Calculated properties

## the gas-phase dissociative electron attachment e⁻ + AlH2(NCO) → AlH2 + NCO⁻
B2GP-PLYP-D3(BJ)//ωB97X-D3(BJ) results
remark: not checked against measurements
0 K thermochemical threshold energy: 1.85 eV

## HfO2 in the centrosymmetric orthorhombic Pbcn structure with aluminum and silicon substituting for 6.25% and 3.12% of the cations, respectively, and charge-balancing vacancies at 1.56% of the oxygen positions, zero external stress, random alloy modelled by one Hf29Al2SiO63 SQS
DFT-PBEsol results
remark: not checked against measurements
minimum pseudocubic lattice parameter: 4.892 Å
second-longest pseudocubic lattice parameter: 5.128 Å
longest pseudocubic lattice constant: 5.582 Å

## oxidative addition of CH3CH2I to Rh(acac)(CO) to form Rh(C2H5)(acac)I(CO) in the gas phase, acac: acetylacetonate
ωB97M-V//ωB97X-D3(BJ) results
remark: this method missed its lab check on activation energies; backside and radical paths weren't searched
Δ‡H at 298 K (singlet PES, referenced to separated reactants): -27.7 kJ/mol

## Co monomer on bare GaN(10-10)
transition-state theory on HSE06//r2SCAN+rVV10 with r2SCAN+rVV10's prefactor results
remark: the same calculation in r2SCAN+rVV10 missed its lab check on barriers; functionals disagree on its spin
single-path hopping rate in the second most favourable direction at 25 °C: 5.7e-12 s⁻¹
single-path hopping rate in the second most favourable direction at 100 °C: 3.7e-07 s⁻¹
single-path hopping rate in the second most favourable direction at 250 °C: 0.11 s⁻¹
single-path hopping rate in the second most favourable direction at 400 °C: 120 s⁻¹

## the gas-phase dissociation TaH2Cl3⁻ → TaHCl3 + H⁻
ωB97M-V//ωB97X-D3(BJ) results
remark: not checked against measurements
dissociation energy (T = 0 K): 3.66 eV

## bare Mo(110) compared with AlN(0001) terminated on its top Al atoms by NH2 (three sites in four) and NH3 (one site in four), initial uptake of MoOCl4 with no inhibitor, precursor pressure of 10 Pa
transition-state theory on optB88-vdW//r2SCAN+rVV10 (no better than guessing on published processes) results
remark: r2SCAN+rVV10 missed its lab check on sticking probabilities; first steps on ideal surfaces, not a film's selectivity; this approach missed its lab check on selectivity; uptake on Mo(110) may be too high
orders of magnitude by which uptake on Mo(110) is faster than on AlN at 250 °C: 3.8
orders of magnitude by which uptake on Mo(110) is faster than on AlN at 400 °C: 4.1
orders of magnitude by which uptake on Mo(110) is faster than on AlN at 550 °C: 4.2

## bare Co(0001) slab, reaction [C2H3O2]* + Ru(tmm)(CO)3 → [C2H3O2]Ru(tmm)(CO)2* + CO (Ru(tmm)(CO)3 = tricarbonyl(trimethylenemethane)ruthenium) at a full inhibitor layer of acetic acid (bound by AcOH → C2H3O2* + ½ H2; 6.8 per nm²), 1.47 nm² surface unit cell
optB88-vdW//r2SCAN+rVV10 results
remark: not checked against measurements; from a constrained structure, not a true saddle
ETS relative to the separated reactants: 1.48 eV
Ea from the adsorbed state: 2.07 eV

## transition state for gas-phase ligand exchange between PtCl2(CO)2 and SiH(CH3)3 to give PtHCl(CO)2 and SiCl(CH3)3, singlet pathway
ωB97X-D3(BJ) results
imaginary frequency magnitude: 82 cm^-1
platinum–silicon interatomic distance for the additional bond joining the reactants: 2.88 Å
bond order (Mayer) of the additional Pt···Si bonding interaction between the reactants: 0.19
sum of Hirshfeld charges on the atoms of the first reactant: -0.13 e

## HCHO adsorption on Si(100)-2×1 with a single H on each atom of every dimer, adsorbed without dissociation, 0.85/nm²
HSE06-D3//r2SCAN+rVV10 results
remark: not checked against measurements; at best metastable, as a reacted form is lower in r2SCAN+rVV10
energy of adsorption, negative when adsorption is favorable: -0.25 eV

## a-InGaZnO (In:Ga:Zn = 2:3:1), O atom (of a hydroxyl; neighbours In at 2.15 Å (which has 6 O), In at 2.24 Å (6 O), In at 2.39 Å (5 O); H at 0.981 Å; 0.98 Å from the defect) at interstitial H (charge +1; as a hydroxyl; nearest metals Ga at 2.6 Å, In at 2.6 Å, Ga at 2.7 Å, In at 2.8 Å and In at 3.0 Å)
LAK ΔSCF on r2SCAN geometries results
remark: a learned potential made the glass; without the cell's charged background, about 0.2 eV higher per unit of positive charge
O 1s binding energy relative to the average for oxygen in the defect-free film: 1.59 eV

## reaction Sc(MeCp)2* → Sc(MeCp)* + (MeCp)* on Al/Sc-terminated Al3Sc(111)
r2SCAN+rVV10//rev-vdW-DF2 results
remark: this method puts whole depositions too far uphill
reaction energy with each species adsorbed separately: -0.10 eV

## B/Gd co-substituted wurtzite AlN with cation-site fractions of 12.5% B and 12.5% Gd, zero external stress, random alloy modelled by one Al36B6Gd6N48 SQS
DFT-HSE06 results
remark: the same calculation in r2SCAN+rVV10 missed its lab check
kt^2: 8.3 %